c-Si, C–Sb defect pair (C_{Si}–Sb_{Si}), net spin 0 μB at charge +1 and 1 μB at charge 0 by r2SCAN (remark: the pair isn't bound at some charges; such barriers missed their lab check, and real ones can be far lower) => classical barrier for hole capture at charge state 0 (configuration-coordinate diagram) 0.04 eV
rutile (TiO2), Ti-site Os (Os_{Ti}), net spin 0 μB at charge +4 and 1 μB at charge +3 by DD-r2SCAN (remark: an unsure charge correction; depends on the cell's size; from an extrapolated curve; such barriers missed their lab check, and real ones can be far lower) => classical electron capture barrier at charge +4 from the configuration coordinate diagram 1.23 eV
beta-Si3N4, Hf–vacancy defect pair (Hf_{Si}–V_{N}), on the N site with 3 Si neighbours at a mean 1.73 Å, net spin 0 μB at charge +3 and 1 μB at charge +2, in a metastable form at charge +2 by HISS (remark: one charge is never the lowest (negative U); one vibration describes it poorly; such barriers missed their lab check, and real ones can be far lower) => classical barrier for hole capture at charge state +2 (configuration-coordinate diagram) 0.15 eV, hole capture barrier from Marcus theory (initial charge state +2) 0.12 eV
HfZrO4 (No. 7), La–vacancy defect pair (La_{Zr}–V_{O}), on the O site with 1 Hf + 2 Zr neighbours at a mean 2.11 Å, net spin 1 μB at charge +2 and 0 μB at charge +1 by HSE06 (remark: the host also self-traps holes; such barriers missed their lab check, and real ones can be far lower) => classical barrier for hole capture at charge state +1 (configuration-coordinate diagram) 0.11 eV
3C-SiC (F-43m), vacancy of C, net spin 0 μB at charge +2 and 1 μB at charge +1 by r2SCAN (remark: from an extrapolated curve; such barriers missed their lab check, and real ones can be far lower) => classical electron capture barrier at charge +2 from the configuration coordinate diagram 0.00 eV, non-radiative electron-capture barrier by Marcus theory, starting from charge state +2 0.00 eV, hole capture barrier from Marcus theory (initial charge state +1) 0.32 eV
wurtzite GaN (No. 186), Al–Zn defect pair (Al_{Ga}–Zn_{Ga}), net spin 1 μB at charge 0 and 0 μB at charge -1 by HSE06 (remark: such barriers missed their lab check, and real ones can be far lower) => classical electron capture barrier at charge 0 from the configuration coordinate diagram 1.36 eV
baddeleyite-type HfO2, W–vacancy defect pair (W_{Hf}–V_{Hf}), net spin 0 μB at charge 0 and 1 μB at charge -1 by r2SCAN (remark: one charge is never the lowest (negative U); the carrier changes its orbital on the way; one vibration describes it poorly; from an extrapolated curve; such barriers missed their lab check, and real ones can be far lower) => classical electron capture barrier at charge 0 from the configuration coordinate diagram 0.01 eV, non-radiative electron-capture barrier by Marcus theory, starting from charge state 0 0.11 eV
zinc-blende InP (F-43m), Ta on In's site, net spin 1 μB at charge +1 and 2 μB at charge 0 by r2SCAN (remark: such barriers missed their lab check, and real ones can be far lower) => classical electron capture barrier at charge +1 from the configuration coordinate diagram 0.09 eV, non-radiative electron-capture barrier by Marcus theory, starting from charge state +1 0.09 eV, hole capture barrier from Marcus theory (initial charge state 0) 0.82 eV
wurtzite AlN, Si–vacancy defect pair (Si_{Al}–V_{Al}), net spin 1 μB at charge -1 and 0 μB at charge -2, in a metastable form at charge -1 by HSE06 (remark: the carrier changes its orbital on the way; such barriers missed their lab check, and real ones can be far lower) => classical electron capture barrier at charge -1 from the configuration coordinate diagram 1.66 eV, non-radiative electron-capture barrier by Marcus theory, starting from charge state -1 1.92 eV, hole capture barrier from Marcus theory (initial charge state -2) 0.88 eV
monoclinic InGaZnO4 (No. 10), Hf–vacancy defect pair (Hf_{In}–V_{Ga}), with its cations ordered, on the In site with 6 O neighbours at a mean 2.19 Å, net spin 3 μB at charge +3 and 2 μB at charge +2 by DD-r2SCAN (remark: the same atoms are lower as another defect; the spin is unsure; an unsure charge correction; from an extrapolated curve; such barriers missed their lab check, and real ones can be far lower) => classical electron capture barrier at charge +3 from the configuration coordinate diagram 0.47 eV, classical barrier for hole capture at charge state +2 (configuration-coordinate diagram) 0.00 eV
rutile SnO2 (P42/mnm), Cu on Sn's site, net spin 3 μB at charge 0 and 2 μB at charge -1 by DD-r2SCAN (remark: the spin is unsure; the carrier changes its orbital on the way; such barriers missed their lab check, and real ones can be far lower) => classical electron capture barrier at charge 0 from the configuration coordinate diagram 0.41 eV, non-radiative electron-capture barrier by Marcus theory, starting from charge state 0 0.42 eV, hole capture barrier from Marcus theory (initial charge state -1) 0.02 eV
beta-Ga2O3 (C2/m), P on O's site, on the O site with 3 Ga neighbours at a mean 1.87 Å, net spin 1 μB at charge +2 and 0 μB at charge +1, in a metastable form at charge +2 by DD-r2SCAN (remark: one charge is never the lowest (negative U); the host also self-traps holes; from an extrapolated curve; such barriers missed their lab check, and real ones can be far lower) => classical barrier for hole capture at charge state +1 (configuration-coordinate diagram) 0.11 eV